DFT results

r2SCAN gives Rb$_3$La$_2$PuO$_6$ (C2/m, No. 12) a theoretical direct band gap of 0.92 eV and a theoretical E$_{gap}$ with SO coupling of 0.71 eV.
r2SCAN gives SmEuCuS$_3$ (Pnma, No. 62) (remark: 4f levels left out; 4f moments left out) a bandgap pressure coefficient α$_P$ of -7.5 meV/GPa, a theoretical hydrostatic deformation potential of the gap (dE_g/dlnV) of 0.44 eV, a theoretical derivative of the smallest direct gap with respect to ln V of 0.42 eV, a log-log slope of magnetic moment versus volume of 0.05 and a bulk modulus B of 58.0 GPa.
r²SCAN+rVV10 gives K2Cr2TiTe6 (C2/m) a number of electrons in occupied 3p states per K atom of 6.0, a centre of gravity of the occupied K 3p states with respect to the Fermi energy of -15.12 eV, a number of electrons in occupied 3d states per Cr atom of 4.8, a centre of gravity of the occupied Cr 3d states with respect to the Fermi energy of -2.58 eV, a number of electrons in occupied 3d states per Ti atom of 2.7 and a centre of gravity of the occupied Ti 3d states with respect to the Fermi energy of -2.81 eV.
r2SCAN gives AgPoF$_6$ (Fm$\bar{3}$m, No. 225) a number of electrons in occupied 4d states per Ag atom of 9.5, a centre of gravity of the occupied Ag 4d states with respect to the Fermi energy of -1.81 eV, a number of electrons in occupied 6p states per Po atom of 1.2, a centre of gravity of the occupied Po 6p states with respect to the Fermi energy of -6.00 eV, a number of electrons in occupied 2p states per F atom of 5.5 and a centre of gravity of the occupied F 2p states with respect to the Fermi energy of -3.77 eV.
r²SCAN+rVV10 gives Ga2TeSeS (Cc) an energy separation between the two highest valence bands of 0.02 eV.
r2SCAN predicts that Ni$_3$Cu (P$\bar{6}$m2, No. 187) has an elastic constant C$_{11}$ of 329 GPa, an elastic constant C$_{12}$ of 157 GPa, an elastic constant C$_{13}$ of 108 GPa, an elastic constant C$_{33}$ of 352 GPa and an elastic constant C$_{44}$ of 69.1 GPa.
r²SCAN+U gives CoMnFe(PO4)3 (Pm) an electron effective mass along the b axis of 44 m_0.
r²SCAN+rVV10 gives RaN (C2/m) an electron effective mass along the b axis of 0.46 m_0, a conduction-band effective mass at 18° from the c axis of 0.75 m_0 and an electron mass in a direction 18° away from the perpendicular to the b–c plane of 2.2 m_0.
r²SCAN+rVV10 shifted to the HSE06 gap gives C$_{13}$H$_{11}$N$_3$O$_2$ (P$\bar{1}$, No. 2) a n(589 nm) at 30° from the a axis of 1.53, a refractive index n along b* at 589 nm of 2.08 and a refractive index at 589 nm at 44° to the c axis of 2.30.
r2SCAN predicts that Ag2Hg2Te3O12 (P21/c) has a principal EFG component V$_{zz}$ at the Ag site of -4.63 ×10²¹ V/m² and a (V$_{xx}$ − V$_{yy}$)/V$_{zz}$ at the Ag site of 0.52.
r²SCAN+rVV10 predicts that LiBaLaS$_3$ (Pnma, No. 62) has a hull distance of 0.0 meV per atom, an E$_{coh}$ of 5.18 eV atom⁻¹ and a crystal density of 4.38 g/cm³.
r²SCAN+rVV10 shifted to the HSE06 gap predicts that CsAuAl$_2$Br$_8$ (R$\bar{3}$, No. 148) has a RI at 589 nm (polarization ⊥ c) of 1.92 and a n (E ∥ c, λ = 589 nm) of 1.91.
r2SCAN gives Sc$_3$BO$_6$ (Cmc2$_1$, No. 36) a hull distance of 56 meV per atom, an E$_{coh}$ of 7.04 eV atom⁻¹ and a crystal density of 3.98 g/cm³.
r²SCAN+rVV10 predicts that InTaSe$_4$ (C2/m, No. 12) has a N_5s(E$_F$) of In in states/(eV·In atom) of 0.001, a N_5p(E$_F$) of In in states/(eV·In atom) of 0.001, a N_5d(E$_F$) of Ta in states/(eV·Ta atom) of 0.077 and a N_4p(E$_F$) of Se in states/(eV·Se atom) of 0.028.
r2SCAN predicts that SrGa2Ge (Pnma) has a V/N of 22.9 Å³/atom.
r2SCAN predicts that Co$_3$AuSi$_6$ (R$\bar{3}$m, No. 166) has a lightness in the CIE L*a*b* color space of 71, a CIE a* of 2, a CIELAB b* (+ yellow, − blue) of 5 and a CIE 1976 a,b chroma of 5.
r²SCAN+rVV10 predicts that SrRhBi$_2$ (Cmcm, No. 63) has a number of electrons in occupied 4d states per Rh atom of 8.6, a centre of gravity of the occupied Rh 4d states with respect to the Fermi energy of -2.26 eV, a number of electrons in occupied 6s states per Bi atom of 1.8, a centre of gravity of the occupied Bi 6s states with respect to the Fermi energy of -11.21 eV, a number of electrons in occupied 6p states per Bi atom of 3.6 and a centre of gravity of the occupied Bi 6p states with respect to the Fermi energy of -2.96 eV.
r²SCAN+rVV10 predicts that Ba$_6$Te$_3$Se$_2$S (C2/m, No. 12) has an elastic constant C$_{44}$ of 36.2 GPa, an elastic constant C$_{55}$ of 17.6 GPa, an elastic constant C$_{66}$ of 15.6 GPa, an elastic constant C$_{15}$ of 9.7 GPa, an elastic constant C$_{25}$ of -5.1 GPa and an elastic constant C$_{35}$ of -4.5 GPa.
r2SCAN predicts that SrFeRhP$_2$ (I$\bar{4}$m2, No. 119) has a largest on-site spin moment (sphere-integrated) of 2.29 μB.
r²SCAN+rVV10 shifted to the HSE06 gap predicts that LaSc$_3$Te$_6$ (P2$_1$/m, No. 11) has a refractive index n (λ → ∞) of 3.44, an ε$_∞$ of 11.8, a RI at 589 nm of 4.20, a Δn (long-wavelength limit) of 0.049, a birefringence at 589 nm of 0.404 and a lowest photon energy with direct absorption coefficient α$_{dir}$ ≥ 1 μm⁻¹ of 1.00 eV.
r2SCAN predicts that Y$_2$Ni$_3$AuGe$_4$ (P$\bar{4}$m2, No. 115) has a number of electrons in occupied 4s states per Ge atom of 1.4, a centre of gravity of the occupied Ge 4s states with respect to the Fermi energy of -9.30 eV, a number of electrons in occupied 4p states per Ge atom of 3.1 and a centre of gravity of the occupied Ge 4p states with respect to the Fermi energy of -3.67 eV.
r²SCAN+rVV10 predicts that C11H18N2Sn (P-1) has an energy separation between the two highest valence bands of 0.08 eV.
r2SCAN gives Pd$_3$AuZn$_8$ (C2/m, No. 12) a ρλ along the worst axis of 14.3 ×10⁻¹⁶ Ω m².
r2SCAN predicts that Pd3AgAu12 (P4/mmm) has an average atomic basin volume of palladium from Bader analysis of 15.3 Å^3, an average atomic basin volume of silver from Bader analysis of 15.1 Å^3 and an average atomic basin volume of gold from Bader analysis of 17.5 Å^3.